Calculated properties

N on Si's site near the interface of pseudomorphic Si0.75Ge0.25 on Si(001), 2.4 Å into the Si0.75Ge0.25 from interface 1, at a site bonded to 4 Si / r2SCAN (remark: one site in one model; shallow levels aren't counted) / charge state with minimum formation energy at the Si₀.₇₅Ge₀.₂₅ VBM 0.00 e / equilibrium charge state with EF at the conduction band edge of Si₀.₇₅Ge₀.₂₅ -1 e
interstitial H near the interface of SiO2 on relaxed Si0.75Ge0.25(001), 8.6 Å into Si₀.₇₅Ge₀.₂₅ from interface 1, Si coordination 2 (charge +1) and 1 (charge -1) / HSE06 (remark: one site in one model; shallow levels aren't counted; its depth differs with its charge) / charge state with minimum formation energy at the Si₀.₇₅Ge₀.₂₅ VBM 1 e / equilibrium charge state with EF at the conduction band edge of Si₀.₇₅Ge₀.₂₅ -1 e
a Ge vacancy near the interface of HfO2/SiO2 on Si0.75Ge0.25(001) strained to Si, 3.1 Å into the Si0.75Ge0.25 from interface 4, the lower (001) face of Si0.75Ge0.25 against SiO2, at a site bonded to 2 Ge + 2 Si / HSE06 (remark: one site in one model; shallow levels aren't counted) / charge state with minimum formation energy at the Si₀.₇₅Ge₀.₂₅ VBM 1 e / equilibrium charge state with EF at the conduction band edge of Si₀.₇₅Ge₀.₂₅ -2 e